Computed values

the (110) surface of non-polar orthorhombic (Pbcn) HfO2, bare, lowest termination found by r2SCAN+rVV10 (remark: not checked against measurements) → surface energy 1.82 J/m²
monoclinic P21/c ZrO₂(-101), with water at a chemical potential of -1.5 eV from a free molecule's energy at 0 K, lowest termination found by r2SCAN+rVV10 (remark: this method missed its lab check) → surface energy 1.55 J/m²
(112) surface of anatase (I41/amd) TiO2, with water at a chemical potential of -1.0 eV from a free molecule's energy at 0 K, lowest termination found by r2SCAN+rVV10 (remark: this method missed its lab check) → surface energy 0.80 J/m²
(001) surface of antipolar orthorhombic (Pbca) Hf0.5Zr0.5O2, long axis a, with water at a chemical potential of -1.5 eV from a free molecule's energy at 0 K, lowest termination found by r2SCAN+rVV10 (remark: this method missed its lab check) → surface energy 1.55 J/m²